DFT results

crystal, symmetry, system, method, remark, result
BiLu2O2 (103) surface, I4/mmm, -, r2SCAN meta-GGA, -, surface energy γ 0.9 J m⁻²
KTP-type silver titanyl phosphate, -, -, HSE06 hybrid DFT, -, magnetic moment per atom 0.0 μ_B/atom
HgCd3Te4, P-43m, -, "the study of doping limits (r²SCAN+rVV10, against HSE06's band edges)", -, E_CBM − E_pin for n-type doping -0.17 eV; VBM-referenced Fermi energy at the hole-doping limit -0.16 eV; lesser of the p-type doping limit above EV and the n-type doping limit below EC -0.17 eV
Zr3CBi, Cmcm, "face: (0 1 0), rich: Bi", r²SCAN+rVV10, -, E_surf of the energetically preferred (010) termination in the Bi-rich limit 0.59 J m⁻²; work function of the most stable (010) termination in the Bi-rich limit 4.53 eV
Al3FeTa2, P63/mmc, -, r2SCAN meta-GGA, -, vF (rms) 3.32 10⁵ m/s; a-axis plasma frequency 2.57 eV; unscreened plasma frequency along b 2.57 eV; ωp (E ∥ c) 2.66 eV
In2MgGeN4 (010) surface, Pmn21, against: InP, "band alignment (HSE06, as a correction to r²SCAN+rVV10)", about 0.3 eV less on a face of like energy, HSE06 hole injection barrier from InP at the lowest-energy surface 0.34 eV; minimum band offset relative to InP (HSE06) 0.33 eV
scheelite-type silver pertechnetate, I41/a, -, HSE06 hybrid DFT, -, computed lowest direct bandgap 3.55 eV; computed band gap with SOC 3.41 eV; D_calc 5.11 g/cm³; ΔE vs. competing phases -126 meV atom⁻¹
Zn3TeSe2 (100) surface, Imm2, -, r²SCAN+rVV10, -, surface energy γ 0.5 J m⁻²
ErRbTe2 (10-14) surface, R-3m, -, the study of adsorption in HSE06 (starting from r²SCAN+rVV10's structures), -, HSE06 adsorption energy of CO -0.51 eV
Nb3BiO9, P21/m, -, HSE06 hybrid DFT, -, magnetic moment per atom 0.0 μ_B/atom
ordered Sn0.75Ge0.25O2, Immm, Fe_i, "the study of a defect (r²SCAN, against HSE06's band edges)", -, defect formation enthalpy at mid-gap EF under the growth conditions most favourable to the defect -0.10 eV; interstitial formation energy at mid-gap (elemental reference) -0.29 eV
MgLa2O2Se2, P-4m2, -, r2SCAN meta-GGA, -, clamped-ion permittivity ε∞ computed with the r2SCAN functional 5.19
SnBi12O20, I23, Ni_i, "the study of a defect (r²SCAN, against HSE06's band edges)", -, defect formation enthalpy at mid-gap EF under the growth conditions most favourable to the defect 1.14 eV; interstitial formation energy at mid-gap (elemental reference) 0.95 eV
Zn3Ni4V, P4/mmm, -, r2SCAN meta-GGA, -, magnetic moment per atom 0.0 μ_B/atom
ScAgSe2, P3m1, -, r²SCAN+rVV10, -, shear elastic modulus 14 GPa; Young modulus 39 GPa
sodium metasilicate, Cmc21, -, G₀W₀@r²SCAN, -, computed G0W0 band gap 7.58 eV
Bi3SbTe6, R3m, -, r²SCAN+D4, -, average volume per atom 35 Å³/atom
RhAsTe, P213, -, r2SCAN meta-GGA, -, clamped-ion permittivity ε∞ computed with the r2SCAN functional 21.64
brannerite-type magnesium metavanadate (20-1) surface, -, -, r²SCAN+rVV10, -, surface energy γ 1.1 J m⁻²
NbTaCu6S8, P-4m2, -, r2SCAN meta-GGA, -, bulk elastic modulus 43 GPa
In2Ba3O5F2, I4/mmm, -, HSE06 hybrid DFT, -, "min[E_CB2(k) − E_CB1(k)] for k near the CBM (HSE06, up to 5 eV) 1.06 eV"
cubic Laves phase Pt2Ca (331) surface, -, -, r2SCAN meta-GGA, -, electron work function 3.4 eV
Zr2MnCaO6, R3, -, r²SCAN+U, -, magnetic moment per atom 0.0 μ_B/atom
Dy3Se2 (01-18) surface, R-3m, -, r²SCAN+rVV10, -, surface energy γ 1.0 J m⁻²
Sn15Zn16MoSb16As16, P1, -, r²SCAN+rVV10, -, average volume per atom 28 Å³/atom
MnLi2N2, Ibam, -, r2SCAN meta-GGA, -, E_form -0.6 eV atom⁻¹
Ga3RuSm3, C2/m, -, r²SCAN+rVV10, 4f moments left out; the magnetic order is undecided, maximum magnetic moment on an individual atom 0.14 Bohr magnetons; saturation magnetic polarisation Js 0.05 T; Fermi-level spin polarization magnitude 18 %
Rh2ScSb, Fm-3m, -, r2SCAN meta-GGA, -, average volume per atom 17 Å³/atom
scheelite terbium vanadate, -, -, HSE06 hybrid DFT, 4f levels left out, computed E_gap 4.4 eV
Cu7Pd, Cmmm, -, r2SCAN meta-GGA, -, E_form 0.0 eV atom⁻¹
Ag16Zn8Si7O32As, P1, -, r2SCAN meta-GGA, -, shear elastic modulus 17 GPa; Young modulus 47 GPa
Tl2Hg, I4/mmm, -, r²SCAN+rVV10, -, magnetic moment per atom 0.0 μ_B/atom